With PW91, we obtain for Al3 As1 Ga1 P1 Sb2 in Pm, no. 6 (remark: doubtful: it includes the strain energy of another functional's geometry) an energy relative to the composition-weighted average of GaAl3PSb3 and GaAl3PAs3 in their Amm2 forms of 20.97 meV per atom.